Computed values

| Compound | Space group | System | Functional | Remark | Result |
|---|---|---|---|---|---|
| tetragonal Ti2IrAg | P4/mmm, tetragonal | - | r2SCAN meta-GGA | without LO-TO splitting | maximum zone-center phonon frequency (no LO-TO splitting) 287 cm⁻¹ |
| rhombohedral Sc2ZnGeO6 | R3, rhombohedral | +1.8% shear, axes [11-20] and [1-100] | DD-PBE0 | - | theoretical minimum direct band gap 5.869 eV |
| orthorhombic GaAl2Sb3 | C2221, orthorhombic | - | r2SCAN meta-GGA | - | enthalpy of formation -0.3 eV atom⁻¹ |
| Li2MgCdBi2 | P-4m2 | - | r2SCAN meta-GGA | - | cell volume per atom 26 Å3/atom |